## PdCoBr₄ [C2/c]
HSE06 results
theoretical minimum direct energy gap: 2.34 eV

## TlBa2ReO6 [R-3]
r²SCAN results
theoretical minimum direct energy gap: 1.67 eV
bandgap calculated with spin–orbit coupling (SOC): 1.55 eV

## TmPm₂Rb₃Se₆ [C2/m]
HSE06 results
remark: 4f levels left out
theoretical minimum direct energy gap: 3.14 eV

## VNb₂Ra₃O₉ [P3̄m1]
HSE06 results
theoretical minimum direct energy gap: 1.92 eV
bandgap calculated with spin–orbit coupling (SOC): 1.74 eV

## NaSnBF₆ [P1]
HSE06 results
theoretical minimum direct energy gap: 6.28 eV
bandgap calculated with spin–orbit coupling (SOC): 5.61 eV
theoretical minimum direct band gap with spin-orbit coupling: 6.21 eV

## CuClF₄ [P2/c]
HSE06 results
theoretical minimum direct energy gap: 1.46 eV

## C₁₅H₁₀F₂O [P1̄]
HSE06 results
theoretical minimum direct energy gap: 2.85 eV
bandgap calculated with spin–orbit coupling (SOC): 2.81 eV

## Al₅Sb₃Po₃ [Pmm2]
r2SCAN+rVV10 results
theoretical minimum direct energy gap: 0.63 eV
bandgap calculated with spin–orbit coupling (SOC): 0.35 eV

## CrLiGe₂O₆ [C2/c]
HSE06 results
theoretical minimum direct energy gap: 4.75 eV

## GaHTe [Cm]
HSE06 results
theoretical minimum direct energy gap: 2.55 eV
bandgap calculated with spin–orbit coupling (SOC): 1.83 eV
theoretical minimum direct band gap with spin-orbit coupling: 2.38 eV

## VP₄O₁₂ [Pbcn]
HSE06 results
theoretical minimum direct energy gap: 2.94 eV

## SrBaSb₂ [P6̄2m]
HSE06 results
theoretical minimum direct energy gap: 1.20 eV
bandgap calculated with spin–orbit coupling (SOC): 0.42 eV
theoretical minimum direct band gap with spin-orbit coupling: 1.17 eV

## Sn₂BaF₁₀ [C2/c]
HSE06 results
theoretical minimum direct energy gap: 6.92 eV
bandgap calculated with spin–orbit coupling (SOC): 6.92 eV
theoretical minimum direct band gap with spin-orbit coupling: 6.92 eV

## 1T-zirconium(IV) sulfide
GW (G0W0 from r2SCAN) results
theoretical minimum direct energy gap: 2.61 eV
quasiparticle residue at the top of the valence band: 0.75
QP weight at the CBM: 0.76
bandgap calculated with spin–orbit coupling (SOC): 1.93 eV
theoretical minimum direct band gap with spin-orbit coupling: 2.60 eV
experimental value: band gap 1.68 eV (n-type)

## Ag2SbAsS4 [Imma]
HSE06 results
theoretical minimum direct energy gap: 1.30 eV
bandgap calculated with spin–orbit coupling (SOC): 0.30 eV
theoretical minimum direct band gap with spin-orbit coupling: 1.28 eV

## C₁₆H₁₄CoN₄O₂S₂ [P1̄]
HSE06 results
theoretical minimum direct energy gap: 2.79 eV

## Ba₃Se₂S [C2/c]
HSE06 results
theoretical minimum direct energy gap: 3.06 eV
bandgap calculated with spin–orbit coupling (SOC): 2.74 eV
theoretical minimum direct band gap with spin-orbit coupling: 2.92 eV

## Nb₂Ca₄O₉ [P2₁/c]
HSE06 results
theoretical minimum direct energy gap: 4.99 eV
bandgap calculated with spin–orbit coupling (SOC): 4.94 eV

## Th₂N₂Po [I4/mmm]
HSE06 results
theoretical minimum direct energy gap: 2.07 eV
bandgap calculated with spin–orbit coupling (SOC): 1.22 eV
theoretical minimum direct band gap with spin-orbit coupling: 1.31 eV

## Bi₄GeSe₇ [P3̄m1]
GW (G0W0 from r2SCAN) results
theoretical minimum direct energy gap: 0.89 eV
quasiparticle residue at the top of the valence band: 0.76
QP weight at the CBM: 0.78
bandgap calculated with spin–orbit coupling (SOC): 0.33 eV
theoretical minimum direct band gap with spin-orbit coupling: 0.33 eV

## YCsGe₂Cl₈ [P1̄]
HSE06 results
theoretical minimum direct energy gap: 4.36 eV
bandgap calculated with spin–orbit coupling (SOC): 4.34 eV

## EuPb₃Cl₈ [R3̄m]
HSE06 results
theoretical minimum direct energy gap: 1.11 eV

## C₁₁H₁₁BrO₂ [P1̄]
HSE06 results
theoretical minimum direct energy gap: 3.61 eV
bandgap calculated with spin–orbit coupling (SOC): 3.57 eV

## C₂₆H₂₈N₄O₁₀ [P1̄]
HSE06 results
theoretical minimum direct energy gap: 2.61 eV
bandgap calculated with spin–orbit coupling (SOC): 2.61 eV